{"compound": "Sc₂InGaO₆", "space_group": "P6̄m2, no. 187", "method": "DFT-LDA", "formation energy from the elements [eV atom⁻¹]": -2.95}
{"compound": "Al₄Te₂SeS", "space_group": "P3m1, no. 156", "method": "PBE+D3(BJ)", "formation energy from the elements [eV atom⁻¹]": -0.48}
{"compound": "Hf₅P₅O₂", "space_group": "C2/m, no. 12", "method": "WC", "remark": "doubtful: it includes the strain energy of another functional's geometry", "formation energy from the elements [eV atom⁻¹]": -1.63}
{"compound": "CaTlVO4", "space_group": "P212121", "method": "PBE+U", "formation energy from the elements [eV atom⁻¹]": -2.50}
{"compound": "HfPbSi₂O₈", "space_group": "I4̄m2, no. 119", "method": "MACE-MPA-0 (machine-learned potential)", "formation energy from the elements [eV atom⁻¹]": -2.60}
{"compound": "PdNiSi₂", "space_group": "P4mm, no. 99", "method": "DFT (PBEsol)", "formation energy from the elements [eV atom⁻¹]": -0.53}
{"compound": "Ga₂AlP₃", "space_group": "P6₃mc, no. 186", "method": "DFT (PBEsol)", "formation energy from the elements [eV atom⁻¹]": -0.46}
{"compound": "HfZr3Se8", "space_group": "P-4m2", "method": "revTPSS", "remark": "doubtful: it includes the strain energy of another functional's geometry", "formation energy from the elements [eV atom⁻¹]": -1.11}
{"compound": "CoPd3Si4", "space_group": "Pm", "method": "DFT (PBEsol)", "formation energy from the elements [eV atom⁻¹]": -0.63}
{"compound": "Au₄InGe", "space_group": "P6̄m2, no. 187", "method": "r2SCAN meta-GGA", "remark": "doubtful: it includes the strain energy of another functional's geometry", "formation energy from the elements [eV atom⁻¹]": 0.05}
{"compound": "La₃TiO₆", "space_group": "P6̄2m, no. 189", "method": "WC", "formation energy from the elements [eV atom⁻¹]": -3.17}
{"compound": "BiTiO3", "space_group": "R3m", "method": "LAK", "remark": "doubtful: it includes the strain energy of another functional's geometry", "formation energy from the elements [eV atom⁻¹]": -2.20}